Calculated properties

1. 4H-silicon carbide, complex formed by a C antisite on the Si site and a vanadium substitutional on Si, 4H polytype, charge -1, spin 1, on the quasi-cubic site of Si and the quasi-cubic site of Si, about C1 symmetry, nucleus: Si with 4 C at 1.83 to 1.90 Å, 3.11 Å from the atom with the most spin: PBEsol on HSE06 geometries Voronoi atomic spin population ρ 0.015 electrons
2. monoclinic hafnia, Ag substitutional on Hf (Ag(Hf)), charge -2, spin 1/2, about C1 symmetry, nucleus: Ag with 4 O at 2.06 to 2.23 Å, part of the defect and with the most spin: HSE06 hybrid DFT Voronoi atomic spin population ρ 0.534 electrons, integrated s spin density inside the atomic PAW sphere -0.005 electrons, net p-electron spin within the atom's projector augmented-wave sphere -0.002 electrons, d-orbital spin population in the atom's PAW sphere 0.549 electrons